| formula | space group | theory | remark | result |
|---|---|---|---|---|
| FeCuBC | Amm2 | PET-OMat-S (machine-learned potential) | not the ground state | lowest optical phonon frequency at Γ (imaginary shown as negative) 172.2 cm-1 |
| MgCd3S2Se2 | Cm | PW91 | - | harmonic mean of the directional hole effective masses 0.304 m_e |